Within r2SCAN, an O atom (bonded to 1 In and 2 Ga at 1.80 to 2.25 Å) in amorphous phase of InGaZnO4 (3 K/ps quench) (defect-free, quenched sample 2) (remark: such values missed their lab check; a learned potential made the glass; the sign means little, as η is near 1) is found to have a ¹⁷O quadrupole coupling constant (C_Q) of 5.38 MHz and a η (EFG) of 0.94.